{"formula": "antiperovskite ZnMn3N", "case": "neutral zinc monovacancy, Zn-rich conditions", "xc": "r²SCAN", "remark": "ends as Mn on Zn's site, 4.8 Å from a vacancy of Mn", "formation enthalpy [eV]": 1.24}
{"formula": "TiHf2O6", "sg": "P42/mnm", "case": "neutral hafnium monovacancy, Hf-rich conditions", "xc": "r²SCAN", "formation enthalpy [eV]": 15.51}
{"formula": "Ga2Pd2YLa", "sg": "P-3m1", "case": "neutral palladium monovacancy, Pd-rich conditions", "xc": "r²SCAN", "remark": "ends as Ga on Pd's site beside a vacancy of Ga", "formation enthalpy [eV]": 1.91}
{"formula": "ZnCu2O4", "sg": "Fd-3m", "case": "neutral copper monovacancy, Cu-rich conditions", "xc": "r²SCAN", "remark": "ends as Zn on Cu's site beside a vacancy of Zn", "formation enthalpy [eV]": 5.18}
{"formula": "CuAu-ordered InGaP2", "sg": "P-4m2", "case": "neutral In vacancy, In-rich", "xc": "r²SCAN", "remark": "ends as P on In's site beside a vacancy of P", "formation enthalpy [eV]": 3.96}
{"formula": "Au2ZnF8", "sg": "P21/c", "case": "neutral gold monovacancy, Au-rich conditions", "xc": "r²SCAN", "formation enthalpy [eV]": 5.87}
{"formula": "GeSbTe3", "sg": "R-3", "case": "neutral antimony monovacancy, Sb-rich conditions", "xc": "r2SCAN+rVV10", "formation enthalpy [eV]": 0.92}
{"formula": "Ru2NdBa3O9", "sg": "P63/mmc", "case": "neutral ruthenium monovacancy, Ru-rich conditions", "xc": "r²SCAN", "remark": "ends as another defect, in which one Nd atom has moved into the empty site", "formation enthalpy [eV]": 4.45}
{"formula": "Ga2NiHf6", "sg": "P-62m", "case": "neutral gallium monovacancy, Ga-rich conditions", "xc": "r²SCAN", "remark": "ends as Ni on Ga's site, 4.8 Å from a vacancy of Ni", "formation enthalpy [eV]": 3.03}
{"formula": "stannite-type GaZn2CuS4", "case": "neutral gallium monovacancy, Ga-rich conditions", "xc": "r²SCAN", "remark": "ends as Cu on Ga's site beside a vacancy of Cu", "formation enthalpy [eV]": 3.21}
{"formula": "ScGaO3", "sg": "C2/c", "case": "neutral Ga vacancy, Ga-rich", "xc": "r²SCAN", "formation enthalpy [eV]": 9.10}
{"formula": "V2CrS4", "sg": "C2/m", "case": "neutral vanadium monovacancy, V-rich conditions", "xc": "r²SCAN", "remark": "ends as Cr on V's site beside a vacancy of Cr", "formation enthalpy [eV]": 2.90}
{"formula": "Cr2FeTe4", "sg": "C2/m", "case": "neutral chromium monovacancy, Cr-rich conditions", "xc": "r²SCAN", "remark": "ends as Fe on Cr's site, 5.0 Å from a vacancy of Fe", "formation enthalpy [eV]": 0.56}
{"formula": "TeSeO4", "sg": "Cc", "case": "neutral selenium monovacancy, Se-rich conditions", "xc": "r²SCAN", "formation enthalpy [eV]": 3.45}
{"formula": "Pd2Ti", "sg": "I4/mmm", "case": "neutral titanium monovacancy, Ti-rich conditions", "xc": "r²SCAN", "remark": "ends as Pd on Ti's site beside a vacancy of Pd", "formation enthalpy [eV]": 2.75}
{"formula": "Cu2SiS3", "sg": "Cmc21", "case": "neutral silicon monovacancy, Si-rich conditions", "xc": "r²SCAN", "remark": "ends as Cu on Si's site beside a vacancy of Cu", "formation enthalpy [eV]": 2.20}
{"formula": "Zr5NiSb3", "sg": "P63/mcm", "case": "neutral Sb vacancy, Sb-rich", "xc": "r²SCAN", "remark": "ends as Ni on Sb's site beside a vacancy of Ni", "formation enthalpy [eV]": 2.91}
{"formula": "Ba4CaCu2O9C", "sg": "Amm2", "case": "neutral carbon monovacancy, C-rich conditions", "xc": "r²SCAN", "formation enthalpy [eV]": 6.26}
{"formula": "Ca3Ni3Si2", "sg": "Pnma", "case": "neutral Si vacancy, site 4c at 0.12 0.25 0.89, Si-rich", "xc": "r²SCAN", "formation enthalpy [eV]": 2.56}
{"formula": "Sn2Co21B6", "sg": "Fm-3m", "case": "neutral tin monovacancy, Sn-rich conditions", "xc": "r²SCAN", "remark": "ends as Co on Sn's site, 4.5 Å from a vacancy of Co", "formation enthalpy [eV]": 0.99}
{"formula": "Mn2HfS4", "sg": "P4122", "case": "neutral Hf vacancy, Hf-rich", "xc": "r²SCAN", "remark": "ends as Mn on Hf's site, 4.5 Å from a vacancy of Mn", "formation enthalpy [eV]": 6.10}
{"formula": "ScTi2Al5", "sg": "I4/mmm", "case": "neutral Sc vacancy, Sc-rich", "xc": "r²SCAN", "remark": "ends as Ti on Sc's site beside a vacancy of Ti", "formation enthalpy [eV]": 2.22}
{"formula": "Y4Fe3B6", "sg": "C2/m", "case": "neutral Y vacancy, site 4i at 0.44 0 0.23, Y-rich", "xc": "r²SCAN", "formation enthalpy [eV]": 2.21}
{"formula": "MnNb8", "sg": "I4/mmm", "case": "neutral niobium monovacancy, Nb-rich chemical potentials, position 8i, (x, y, z) = (0.33, 0, 0)", "xc": "r²SCAN", "remark": "ends as Mn on Nb's site beside a vacancy of Mn", "formation enthalpy [eV]": 2.23}